| crystal | functional | d(O–H) at the transition state for the bond being cleaved [angstrom] | abs(ν_imag) at the TS, rigid slab [cm-1] | Bader charge on the adsorbate in the transition state (net) [e] | ZPE difference between transition state and initial state [eV] |
|---|---|---|---|---|---|
| loss of one H atom from adsorbed CH₃C(CH₃)OH to the Mo(110) surface, leaving CH₃C(CH₃)O* and H* | rev-vdW-DF2 | 1.31 | 1316 | -0.74 | -0.21 |
| the reaction CH3CH2OH* → CH3CH2O* + H* on Rh(111) | rev-vdW-DF2 | 1.54 | 731 | -0.24 | -0.24 |
| loss of one H atom from adsorbed CH₃C(C)OH to the Ru(0001) surface, leaving CH₃C(C)O* and H* | rev-vdW-DF2 | 1.44 | 1073 | -0.42 | -0.19 |
| loss of one H atom from adsorbed CH₃OH to the Ir(111) surface, leaving CH₃O* and H* | rev-vdW-DF2 | 1.46 | 931 | -0.17 | -0.21 |
| the reaction CH3CH(CH3)OH* → CH3CH(CH3)O* + H* on Si-terminated C49-TiSi2(021) (axes a < c < b) | rev-vdW-DF2 | 1.30 | 1384 | -0.45 | -0.18 |